First-principles data

At the transition-state theory on HSE06-D3(BJ)//r2SCAN+rVV10 level, the reaction O-H* + WCl5 → O-WCl4* + HCl at a full inhibitor layer of (dimethylamino)trimethylsilane (bound by SiMe3(NMe2) + H* → SiC3H9* + C2H7N; 2.8 per nm²) on amorphous SiO2 surface with an OH density of 4.1 nm⁻² (surface cell area 1.45 nm², p = 10 Pa) (remark: not checked against measurements; one patch of a glass that a learned potential made; the slab has a lower form; with estimated vibrations) shows a log10 of the net rate per site in s⁻¹ at 250 °C, ignoring competing reactions of -16.3, a log10 of the net rate per site in s⁻¹ at 400 °C, ignoring competing reactions of -12.7 and a log10 of the net rate per site in s⁻¹ at 550 °C, ignoring competing reactions of -10.4.